bixbyite In2O3, (Sn_In + Mg_In) complex, charge +1, spin 1/2, on the In site with 6 O at a mean 2.18 Å and the In site with 6 O at a mean 2.19 Å, about C1 symmetry, nucleus: In with 6 O at 2.11 to 2.29 Å, 2.29 Å from the atom with the most spin / r2SCAN on HSE06 geometries / NQCC of ¹¹⁵In: 166 MHz / Voronoi atomic spin population ρ: -0.005 electrons